First-principles data

According to r²SCAN+U, RbCuCoF7 (space group Pc) has a magnetic moment of 0.0 μB/atom.
According to r²SCAN+D4, GePH4Cl3 (space group R3m) has a magnetic moment of 0.0 μB/atom.
According to r2SCAN meta-GGA, Mg2MnAs2 (space group P-3m1) has a magnetic moment of 0.0 μB/atom.
According to r²SCAN+rVV10, KBe2(BO3)F2 (space group R-3c) has a magnetic moment of 0.0 μB/atom.